DFT results

Crystal, Symmetry, System, measured, Theory, Remark, Result
MnSO4, F-43m, at 1.5 GPa, "MnSO4 (CrVO4 type) at ambient pressure: ordered moment = 4.8 μB (for Mn, neutron diffraction)", PBEsol, -, maximum local spin moment 3.888 μ_B
orthorhombic SnBi, "Cmce, #64", -, -, PET-OMat-S (machine-learned potential), -, cell volume per atom 31.2 Å3/atom
rhombohedral ordered Sn0.3Ge0.6Si0.1, "R3m, #160", "biaxial ε∥ = +1%, (0001) plane", -, LDA, -, density of states N(E) averaged over approximately EF ± 0.2 eV 0.044 states/eV per atom; E(ε) − E(0) 2.216 meV atom⁻¹; avg. in-plane stress (+ = tension) 1.346 GPa
hexagonal Zr5FeSn3, "P63/mcm, #193", -, -, PBE, -, formation energy -0.51 eV/atom
trigonal HfWC, "P3m1, #156", -, -, PBEsol, -, a 3.093 angstrom; c-axis lattice parameter 4.989 angstrom; mass per unit volume 15.04 g/cm^3; mean nearest-neighbour distance 2.172 angstrom
Al3In2P3Sb2, Cm, -, -, HSE06@PBE, -, theoretical min. direct gap 1.654 eV
tetragonal HfSnSi2O8, "I-4m2, #119", -, -, r2SCAN, -, directional harmonic mean hole mass ⟨1/mh*⟩⁻¹ 2.232 mₑ
BaSrPt10, P6/mmm, +1% biaxial strain in the (0001) plane, -, PBE, -, cell volume per atom 19.6 Å3/atom
monoclinic ordered Ge0.4Si0.6, "Cm, #8", "biaxial ε∥ = -2%, (010) plane", -, PBEsol, -, longest Si–neighbour distance in the first coordination sphere 2.392 angstrom; out-of-plane strain normal to (010) 1.134 %
Sn3GeO4, Cm, "+2% uniaxial strain along [001], other dimensions held", -, rev-vdW-DF2, -, mean nearest-neighbour distance 2.148 angstrom; shortest O–neighbor distance in the first coordination shell 2.007 angstrom; longest O–neighbour distance in the first coordination sphere 2.281 angstrom
tetragonal Fe13Mn3, "P4/mmm, #123", "biaxial ε∥ = +1.5%, (001) plane", -, LDA (VWN), -, theoretical band gap 0.00 eV
trigonal SbAlNP, "P3m1, #156", -, -, PBEsol, -, mass per unit volume 4.302 g/cm^3; mean nearest-neighbour distance 2.182 angstrom; a 3.343 angstrom; c-axis lattice parameter 15.45 angstrom; average distance from the Sb site to its first coordination shell 2.489 angstrom
orthorhombic GdFe6Tl6, "Immm, #71", -, -, PBE+U, -, cell volume per atom 18.8 Å3/atom
hexagonal tungsten monocarbide, "P63mc, #186", constrained to the WN lattice, -, r2SCAN, doubtful, density of states N(E) averaged over approximately EF ± 0.2 eV 0.207 states/eV per atom
orthorhombic RbYOTe, "Pmm2, #25", "biaxial ε∥ = -1.5%, (001) plane", -, PET-OMat-S+D3(BJ) (machine-learned potential), -, lowest zone-centre optic mode frequency (negative when imaginary) 43.23 cm-1
Al2PAs, R3m, -, -, LDA, -, "lowest zone-centre optic mode frequency (negative when imaginary) 85.92 cm-1; orientationally averaged electronic relative permittivity εr,∞ 8.872"